Simulation summary

formula, space group, system, functional, result, measured
L12 FePd3, Pm-3m, pressurized to 5 GPa, DFT-HSE06, electronic density of states near the Fermi level (within about 0.2 eV) 0.354 states/eV per atom; spin polarisation of the electronic states near the Fermi level -37.48 %; max. atomic spin moment ms 3.827 Bohr magnetons, "FePd3 (Cu3Au type, Pm-3m) at ambient pressure: ordered moment = 3.1 μB (for Fe, atomically ordered, neutron diffraction)"
Be2Sn2P3As, C2, under biaxial strain of +1.2% in the (001) plane, DFT-r2SCAN, cell volume per atom 20.8 Å^3/atom, -
BaAg2SiSe4, I-42m, -, HISS, ΘD (elastic) 193.8 K, -
Cu3AsSe4, I-42m, uniaxial strain ε = +1.6% along [001], DFT-r2SCAN, electronic density of states near the Fermi level (within about 0.2 eV) 0.267 states/eV per atom, -